Simulation summary

Task: estimate the DD-PBE0 on r2SCAN+rVV10 geometries result for perovskite SrHfO3 with 1 Sr for Hf and 1 O vacancy in 8 formula units (lowest arrangement found, stress-free, space group P1) (remark: not checked against measurements).
Answer: calculated band gap 4.56 eV

Task: estimate the LDA result for rutile TiO2 with 1 Sn for Ti in 8 formula units ((110) film clamped to the lattice of RuO2, space group C2/m) (remark: not checked against measurements).
Answer: calculated band gap 1.96 eV

Task: estimate the HSE06 on r2SCAN+rVV10 geometries result for monoclinic HfO2, space group P21/c, doped with magnesium (3.12% of cation sites) and containing 1.56% compensating oxygen vacancies (Hf31MgO63 SQS supercell, one configuration, matched to the polar phase's (001) plane at +2% biaxial strain, own lowest-energy orientation) (remark: not checked against measurements).
Answer: calculated band gap (counting any defect levels) 5.60 eV

Task: estimate the r2SCAN+rVV10 result for polar orthorhombic (Pca21) Hf0.5Zr0.5O2 with Ti on 6.25% of the cation sites ((001) film, -3% biaxial strain, one Hf15Zr15Ti2O64 SQS) (remark: not checked against measurements).
Answer: calculated band gap (counting any defect levels) 3.45 eV

Q: What does HSE06 on r2SCAN+rVV10 geometries give for anatase-type TiO2 containing 1 oxygen vacancy and 1 Ti-site Mg for every 16 formula units (lowest in energy of the configurations tested, no applied stress, space group Pm) (remark: not checked against measurements)?
A: The calculated band gap is 3.84 eV.

Q: What does HSE06 give for Hf0.5Zr0.5O2 in the tetragonal P42/nmc structure with Co replacing 9.38% of the cations, charge-balanced by vacancies on 4.69% of the O sites (unstressed, disorder represented by a single Zr15Hf14Co3O61 quasirandom cell) (remark: not checked against measurements; the tetragonal cell is distorted, and is tetragonal only on average)?
A: The calculated band gap (counting any defect levels) is 4.52 eV.

Q: What does HSE06 give for Ca/Nb co-substituted Pca2₁ Hf0.5Zr0.5O2 (Ca on 6.25% of cation sites, Nb on 12.5% of cation sites) (unstressed, disorder represented by a single Hf13Zr13Nb4Ca2O64 quasirandom cell) (remark: not checked against measurements)?
A: The calculated band gap (counting any defect levels) is 4.59 eV.

Q: What does r2SCAN+rVV10 give for antipolar orthorhombic (Pbca) HfO2 with Y on 12.5% of the cation sites and compensating vacancies on 3.12% of the O sites, with the dopants filling adjacent cation planes in turn, normal to the polar phase's a axis (stress-free, Hf28Y4O62 cell) (remark: not checked against measurements)?
A: The calculated band gap (counting any defect levels) is 4.40 eV.

Task: estimate the HSE06 on r2SCAN+rVV10 geometries result for ZnO in the flat-layer P6_3/mmc-type hexagonal structure (planarity imposed), with Li on 25% and Sc on 25% of cation sites (unstressed, disorder represented by a single Zn24Li12Sc12O48 quasirandom cell) (remark: this method missed its lab check).
Answer: calculated band gap (counting any defect levels) 2.94 eV

Q: What does DD-PBE0 on r2SCAN+rVV10 geometries give for the rutile polymorph of TiO2 ((110) film strained 25% of the way to the lattice of RhO2, space group Ima2) (remark: not checked against measurements; its symmetry isn't settled)?
A: The calculated band gap is 2.98 eV.

Task: estimate the HSE06 on r2SCAN+rVV10 geometries result for wurtzite AlN co-doped with Sr (4.17% of cation sites) and Sn (4.17% of cation sites) (cell relaxed to zero stress, single Al44Sr2Sn2N48 SQS, all units switched together via the layered hexagonal phase).
Answer: calculated band gap (at the transition state) 3.60 eV

Task: estimate the HSE06 on r2SCAN+rVV10 geometries result for monoclinic (P21/c) ZrO2 with Mg on 3.12% of the cation sites and compensating vacancies on 1.56% of the O sites (clamped to the polar phase's (001) plane at 0% biaxial strain, in its own lowest orientation, one quasi-random Zr31MgO63 cell) (remark: not checked against measurements).
Answer: calculated band gap (counting any defect levels) 5.16 eV

Task: estimate the LDA result for a 6-layer stack of H-MoTe2 in AbA BcB CaC AbA BcB CaC stacking (stacking sequence read from the bottom up, capital letters denote anions) (remark: not checked against measurements).
Answer: calculated band gap 0.61 eV

Q: What does HSE06 on r2SCAN+rVV10 geometries give for ZrO2:Cr (Pca2₁, 12.5% cation-site substitution, 3.12% of O sites vacant for charge balance) (mechanically free, single SQS configuration Zr28Cr4O62, uniform polarization flip, spacer layers turn polar and polar layers turn into spacers)?
A: The calculated band gap (at the transition state) is 3.37 eV.

Task: estimate the HSE06 on r2SCAN+rVV10 geometries result for 3-layer WS2 with AbA CaC AbA stacking (stacking sequence read from the bottom up, capital letters denote anions) (remark: not checked against measurements).
Answer: calculated band gap 1.78 eV

Task: estimate the LDA result for antipolar orthorhombic (Pbca) HfO2 with Si on 12.5% of the cation sites, with the dopants filling adjacent cation planes in turn, normal to the polar phase's c axis (unstrained Hf28Si4O64 supercell) (remark: not checked against measurements).
Answer: calculated band gap (counting any defect levels) 3.87 eV

Task: estimate the PBEsol result for AlN in the flat-layer P6_3/mmc-type hexagonal structure (planarity imposed), with Ca on 4.17% and Ta on 2.08% of cation sites (unstressed, disorder represented by a single Al45Ca2TaN48 quasirandom cell) (remark: the same calculation in HSE06 missed its lab check).
Answer: calculated band gap (counting any defect levels) 2.13 eV

Task: estimate the HSE06 on r2SCAN+rVV10 geometries result for wurtzite AlN co-doped with Ca (8.33% of cation sites) and Si (8.33% of cation sites) ((0001) film, -1% biaxial strain, Al40Ca4Si4N48 SQS cell, homogeneous polarization switching via the h-BN-like structure).
Answer: calculated band gap (at the transition state) 4.27 eV

Task: estimate the r2SCAN+rVV10 result for Be-doped wurtzite Al0.67Sc0.33N with 18.8% cation substitution and compensating N vacancies on 6.25% of N sites (unstressed, disorder represented by a single Al23Sc16Be9N45 quasirandom cell) (remark: the same calculation in HSE06 missed its lab check).
Answer: calculated band gap (counting any defect levels) 2.23 eV

Q: What does optB86b-vdW give for an antiparallel PtS2/HfS2 heterobilayer with AbC BaC stacking (PtS2 on top) (registry given bottom first, anions in caps, strained to a shared lattice constant a) (remark: not checked against measurements)?
A: The calculated band gap is 0.83 eV.

Q: What does HSE06 give for V-doped t-Hf0.5Zr0.5O2 (P42/nmc) with 12.5% of cation sites substituted and 3.12% of cation sites vacant for charge compensation (unstressed, disorder represented by a single Zr14Hf13V4O64 quasirandom cell) (remark: not checked against measurements; the tetragonal cell is distorted, and is tetragonal only on average)?
A: The calculated band gap (counting any defect levels) is 3.83 eV.

Task: estimate the HSE06 on r2SCAN+rVV10 geometries result for w-GaN:La with La at 16.7% of cation sites ((0001) film, +1% biaxial strain, Ga40La8N48 SQS cell, homogeneous polarization switching via the h-BN-like structure).
Answer: calculated band gap (at the transition state) 2.23 eV

Task: estimate the HSE06 on r2SCAN+rVV10 geometries result for the PtS2 monolayer supported on a polar α-In2Se3-like Ga2S3 monolayer (cells: 1×1 on 1×1, strained to fit: polar layer, polar-layer dipole: away from PtS2, contact side: sixfold (CN = 6)) (remark: not checked against measurements).
Answer: calculated band gap 2.10 eV

Q: What does PBEsol give for perovskite LaAlO3 ((111) film at +2% biaxial strain, space group R-3c) (remark: not checked against measurements)?
A: The calculated band gap is 3.96 eV.

Task: estimate the r2SCAN+rVV10 result for wurtzite AlN co-doped with Mg (8.33% of cation sites) and Ti (8.33% of cation sites) ((0001) film, -3% biaxial strain, one Al40Mg4Ti4N48 SQS) (remark: the same calculation in HSE06 missed its lab check).
Answer: calculated band gap (counting any defect levels) 2.32 eV

Q: What does HSE06 on r2SCAN+rVV10 geometries give for wurtzite AlN co-doped with Ca (8.33% of cation sites) and Zr (8.33% of cation sites) ((0001) film, -1% biaxial strain, one Al40Ca4Zr4N48 SQS) (remark: this method missed its lab check)?
A: The calculated band gap (counting any defect levels) is 3.46 eV.

Task: estimate the HSE06 on r2SCAN+rVV10 geometries result for Gd/Nb co-substituted Pca2₁ ZrO2 (Gd on 6.25% of cation sites, Nb on 6.25% of cation sites) (mechanically free, single SQS configuration Zr28Gd2Nb2O64, uniform polarization flip, spacer layers turn polar and polar layers turn into spacers) (remark: 4f levels left out).
Answer: calculated band gap (at the transition state) 4.73 eV

Q: What does PBEsol give for h-BN-like bulk GaN (layers kept flat) with 41.7 cat.% Sc overall and alternating Sc-containing and Sc-free basal planes (unstrained Ga28Sc20N48 supercell) (remark: the same calculation in HSE06 missed its lab check)?
A: The calculated band gap (counting any defect levels) is 0.64 eV.

Task: estimate the HSE06 on r2SCAN+rVV10 geometries result for polar orthorhombic (Pca21) ZrO2 with Ge on 6.25% of the cation sites ((111) film, -2% biaxial strain, Zr30Ge2O64 SQS cell, homogeneous polarization switching with polar and spacer layers interchanged).
Answer: calculated band gap (at the transition state) 5.62 eV

Task: estimate the HSE06 result for Al/Ta co-doped tetragonal Hf0.5Zr0.5O2 (P42/nmc) with 6.25% Al and 6.25% Ta on the cation sites (unstressed, disorder represented by a single Hf14Zr14Al2Ta2O64 quasirandom cell) (remark: not checked against measurements; the tetragonal cell is distorted, and is tetragonal only on average).
Answer: calculated band gap (counting any defect levels) 5.57 eV

Task: estimate the HSE06 on r2SCAN+rVV10 geometries result for Hf0.5Zr0.5O2 in the tetragonal P42/nmc structure with Nd replacing 18.8% of the cations, charge-balanced by vacancies on 4.69% of the O sites (unstressed, disorder represented by a single Hf13Zr13Nd6O61 quasirandom cell) (remark: not checked against measurements; the tetragonal cell is distorted, and is tetragonal only on average; nearer to cubic than to tetragonal; 4f levels left out).
Answer: calculated band gap (counting any defect levels) 5.33 eV

Task: estimate the PBEsol result for Pca2₁ HfO2 (ε_xx = ε_yy = +3% referred to the polar phase's (111) plane, this phase's own lowest-energy orientation) (remark: not checked against measurements).
Answer: calculated band gap 4.34 eV